First-principles data

Sc2ZrNiCu2Ga3 (Ima2); HISS (remark: doubtful: it includes the strain energy of another functional's geometry); E − E(Amm2 ordering): -3.925 meV atom⁻¹
orthorhombic Mg2Cd2S3Se (Cmm2, No. 35); r2SCAN meta-GGA; E − E(Amm2 ordering): -0.903 meV atom⁻¹